Formula & Symmetry & Case & Functional & Remark & Formation energy [eV/atom] & experiment \\
\hline
Ir3CuCo2Al6 & P-3m1 & - & PBE & - & -0.7 & - \\
trigonal BrPTi & P3m1 & - & r2SCAN+D3(BJ)-ATM & - & -1.0 & - \\
triclinic ordered Mg0.75Zn0.25SiN2 & P1 & - & PET-MAD-S 1.6 (machine-learned potential) & - & -1.3 & - \\
cubic NiSiV & F-43m & - & PET-OMat-S (machine-learned potential) & - & -0.4 & - \\
antifluorite Be2B & Fm-3m & - & PET-OMat-S (machine-learned potential) & - & 0.0 & formation enthalpy = -16.7 kcal/mol, or -0.241 eV/atom (298 K) \\
AgCuBr2 & P3m1 & - & PBE & - & -0.4 & - \\
rhombohedral ordered AlP0.2As0.8 & R3m & - & MS2 & doubtful: it includes the strain energy of another functional's geometry & -0.6 & - \\
orthorhombic Mo2Si6W & Immm & - & MACE-MPA-0 (machine-learned potential) & - & -0.5 & - \\
ilmenite-type lithium metaniobate & - & - & MACE-MPA-0+D3(BJ) (machine-learned potential) & - & -2.7 & LiNbO3 (hexagonal, R3c): formation enthalpy = -1365.2 kJ/mol (298 K) \\
rhombohedral GaO3Sc & R-3 & - & PBE & - & -2.7 & - \\
rhombohedral ordered Sn0.25Si0.25Ge0.5 & R3m & - & PBE & doubtful: it includes the strain energy of another functional's geometry & 0.1 & - \\
monoclinic ordered Bi2S1.5Te1.5 & C2/m & 2D sheet, 1-layer-thick film & PET-MAD-S 1.6+D3(BJ) (machine-learned potential) & - & -0.3 & - \\
moganite (SiO2) & C2/c & - & PBEsol & - & -2.9 & SiO2 (trigonal, P3121): formation enthalpy = -910.86 kJ/mol (298 K) \\
Sn2SiGeO8 & Immm & - & MS2 & doubtful: it includes the strain energy of another functional's geometry & -1.9 & - \\
monoclinic ordered Sc0.6Al0.3In0.1N & Pm & - & PBE & doubtful: it includes the strain energy of another functional's geometry & -1.6 & - \\
trigonal Ga4N3P & P3m1 & - & PET-OMAD-S (machine-learned potential) & - & -0.4 & - \\
monoclinic ordered PtS0.5Se1.5 & Pm & 2D sheet, 1-layer-thick film & rev-vdW-DF2 & - & -0.3 & - \\
monoclinic Al2GaIn3N6 & Cm & - & PET-OMAD-S (machine-learned potential) & - & -0.5 & - \\
trigonal ordered Ga0.375Al0.625As0.5Sb0.5 & P3m1 & - & PBEsol+D3(BJ) & doubtful: it includes the strain energy of another functional's geometry & -0.1 & - \\
trigonal CdMgO6Zn4 & P3m1 & - & SevenNet-0 (machine-learned potential) & - & -1.6 & - \\
orthorhombic AgS3Ta & Pnma & - & PET-OMat-S+D3(BJ) (machine-learned potential) & - & -0.7 & - \\
Fe2Co3Ni3 & P-4m2 & - & PBE & - & 0.0 & - \\
trigonal AlGa3In2N6 & P31m & - & r2SCAN & doubtful: it includes the strain energy of another functional's geometry & -0.6 & - \\
monoclinic arsenic(III) selenide (As2Se3) & C2/m & 2D sheet, 1-layer-thick film & PET-OMAD-S (machine-learned potential) & doubtful: it includes the strain energy of another functional's geometry & -0.1 & - \\